## adsorbed SiHI on Mo(321)
rev-vdW-DF2 results
remark: some starts fell apart, so it may be short-lived
net atoms-in-molecules (AIM) charge of the adsorbate: -0.53 e
adsorption-induced work function shift Δφ for a surface area of 1.11 nm² per adsorbate: 0.33 eV
upper end of the adsorbate's harmonic vibrational spectrum: 1430 1/cm

## acac adsorbed on Ir(111), acac: acetylacetonate
rev-vdW-DF2 results
net atoms-in-molecules (AIM) charge of the adsorbate: -0.57 e
adsorption-induced work function shift Δφ for a surface area of 1.03 nm² per adsorbate: -1.13 eV
upper end of the adsorbate's harmonic vibrational spectrum: 3060 1/cm

## SiHCl/HfSi(210) (Si termination, lattice parameters b < c < a)
rev-vdW-DF2 results
net atoms-in-molecules (AIM) charge of the adsorbate: -0.53 e
adsorption-induced work function shift Δφ for a surface area of 1.07 nm² per adsorbate: 0.08 eV
upper end of the adsorbate's harmonic vibrational spectrum: 2077 1/cm

## SiH2CH3 adsorbate on CoSi2(111), Si-terminated
rev-vdW-DF2 results
net atoms-in-molecules (AIM) charge of the adsorbate: 0.06 e
adsorption-induced work function shift Δφ for a surface area of 1.12 nm² per adsorbate: -0.10 eV
upper end of the adsorbate's harmonic vibrational spectrum: 3023 1/cm

## adsorbed SiCl on Rh(211)
rev-vdW-DF2 results
net atoms-in-molecules (AIM) charge of the adsorbate: 0.56 e
adsorption-induced work function shift Δφ for a surface area of 1.07 nm² per adsorbate: 0.17 eV
upper end of the adsorbate's harmonic vibrational spectrum: 527 1/cm

## Al(NMe2)3 adsorbed on Si(100)-(2×1), with one H on each dimer atom, coverage 0.85 per nm², intact
r2SCAN+rVV10 results
remark: at best metastable, as a reacted form is lower in r2SCAN+rVV10
net QTAIM charge of the adsorbate: 0.02 e
adsorbate-induced shift of the vacuum level: -0.14 eV

## Ru(EtCp)(dmpd) adsorbed on Ru(0001) precovered with 5.0 H per nm², 1.59 nm² cell, dmpd: 2,4-dimethylpentadienyl
rev-vdW-DF2 results
remark: the search may have missed a lower arrangement of the layer
net atoms-in-molecules (AIM) charge of the adsorbate: 0.03 e
ΔΦ (after minus before adsorption): -1.30 eV
upper end of the adsorbate's harmonic vibrational spectrum: 3120 1/cm

## adsorbed cyclo[CCCHCHCHCH] on the Si-terminated Mo3Si(110) surface
rev-vdW-DF2 results
net atoms-in-molecules (AIM) charge of the adsorbate: -1.11 e
adsorption-induced work function shift Δφ for a surface area of 1.35 nm² per adsorbate: -0.38 eV
upper end of the adsorbate's harmonic vibrational spectrum: 3097 1/cm

## HfCp2Cl2 adsorbed on hydroxylated monoclinic ZrO2(-111), with 4.5 bridging OH per nm², coverage 0.75 per nm², intact
r2SCAN+rVV10 results
remark: partly dissociated, with a bond stretched by over 18%; at best metastable, as a reacted form is lower in r2SCAN+rVV10; a bond of the surface opens
net QTAIM charge of the adsorbate: -0.01 e
adsorbate-induced shift of the vacuum level: -0.53 eV

## Si2Cl6 adsorbed on the α-cristobalite SiO2 (101) surface (4.9 single silanols nm⁻²), coverage 0.61 per nm², intact
r2SCAN+rVV10 results
net QTAIM charge of the adsorbate: 0.02 e
adsorbate-induced shift of the vacuum level: 0.00 eV

## star-C4 adsorbed on Ni/Si-terminated NiSi(111), star-C4: three bare carbon atoms around a fourth
rev-vdW-DF2 results
remark: the surface itself rearranges
net atoms-in-molecules (AIM) charge of the adsorbate: -3.94 e
adsorption-induced work function shift Δφ for a surface area of 1.16 nm² per adsorbate: -0.01 eV
upper end of the adsorbate's harmonic vibrational spectrum: 1173 1/cm

## Ta(CH3O)4 adsorbed on N-terminated ε-TaN(10-11)
rev-vdW-DF2 results
net atoms-in-molecules (AIM) charge of the adsorbate: -0.57 e
adsorption-induced work function shift Δφ for a surface area of 1.12 nm² per adsorbate: -1.10 eV
upper end of the adsorbate's harmonic vibrational spectrum: 3020 1/cm

## HNEtMe adsorbed on fluorinated α-Al2O3(0001), with 15.3 bridging F per nm², coverage 0.73 per nm², intact
r2SCAN+rVV10 results
net QTAIM charge of the adsorbate: 0.03 e
adsorbate-induced shift of the vacuum level: -0.31 eV

## SiF2/monoclinic HfO2(-111) adsorption system, bare surface, coverage 0.76 per nm², intact
r2SCAN+rVV10 results
remark: a bond of the surface opens
net QTAIM charge of the adsorbate: 1.60 e
adsorbate-induced shift of the vacuum level: -0.02 eV

## MoCl2 adsorbed on Si-terminated tetragonal MoSi2(112)
rev-vdW-DF2 results
net atoms-in-molecules (AIM) charge of the adsorbate: -0.98 e
adsorption-induced work function shift Δφ for a surface area of 1.24 nm² per adsorbate: 0.24 eV
upper end of the adsorbate's harmonic vibrational spectrum: 295 1/cm

## COH adsorbed on N/Ti-terminated TiN(100)
rev-vdW-DF2 results
net atoms-in-molecules (AIM) charge of the adsorbate: -0.21 e
adsorption-induced work function shift Δφ for a surface area of 1.07 nm² per adsorbate: -0.03 eV
upper end of the adsorbate's harmonic vibrational spectrum: 3676 1/cm

## RhI adsorbed on the Al/Rh-terminated RhAl(110) surface
rev-vdW-DF2 results
net atoms-in-molecules (AIM) charge of the adsorbate: -1.15 e
adsorption-induced work function shift Δφ for a surface area of 1.01 nm² per adsorbate: -0.17 eV
upper end of the adsorbate's harmonic vibrational spectrum: 176 1/cm

## H atom adsorbed on bare RuAl(110), coverage 1.00 per nm²
r2SCAN+rVV10 results
net QTAIM charge of the adsorbate: -0.40 e
change in surface work function due to the adsorbate: 0.00 eV
absolute value of the Hirshfeld magnetic moment on the adsorbate: 0.00 Bohr magnetons

## adsorbed CH3C(CH)CH2 on Cu(111)
rev-vdW-DF2 results
net atoms-in-molecules (AIM) charge of the adsorbate: -0.57 e
adsorption-induced work function shift Δφ for a surface area of 0.9 nm² per adsorbate: -0.74 eV
upper end of the adsorbate's harmonic vibrational spectrum: 3021 1/cm

## NH3 on a Ge(100)-(2×1) slab whose dimer atoms each carry one H, coverage 0.78 per nm², intact
r2SCAN+rVV10 results
net QTAIM charge of the adsorbate: -0.01 e
adsorbate-induced shift of the vacuum level: -0.23 eV

## SiClI2 adsorbed on Si-terminated ZrSi2(021) (axes c < a < b)
rev-vdW-DF2 results
net atoms-in-molecules (AIM) charge of the adsorbate: -0.45 e
adsorption-induced work function shift Δφ for a surface area of 0.92 nm² per adsorbate: -0.32 eV
upper end of the adsorbate's harmonic vibrational spectrum: 510 1/cm

## atomic Si adsorbed on Si-terminated C49-TiSi2(021) (axes a < c < b)
rev-vdW-DF2 results
net atoms-in-molecules (AIM) charge of the adsorbate: 0.03 e
adsorption-induced work function shift Δφ for a surface area of 1.36 nm² per adsorbate: 0.01 eV
upper end of the adsorbate's harmonic vibrational spectrum: 340 1/cm

## HfF4 adsorbed on bare α-MoO3(010), coverage 0.77 per nm², intact
r2SCAN+rVV10 results
net QTAIM charge of the adsorbate: -0.03 e
adsorbate-induced shift of the vacuum level: 0.60 eV

## CH3C(CH)O adsorbed on Co(0001)
rev-vdW-DF2 results
net atoms-in-molecules (AIM) charge of the adsorbate: -0.88 e
adsorption-induced work function shift Δφ for a surface area of 0.85 nm² per adsorbate: -0.68 eV
upper end of the adsorbate's harmonic vibrational spectrum: 3041 1/cm